First-principles data

According to r²SCAN+rVV10, one Kr atom in a-Al₃O₃N (most stable site in a single supercell, center 2.11 Å from the nearest unperturbed host atom, shortest guest–host distance d(Kr–O) = 2.55 Å, static) (remark: a learned potential made the glass) has a Bader charge of Kr of -0.05 e, a largest displacement of an atom of the glass of 0.61 Å and a strain energy of the glass of 0.97 eV.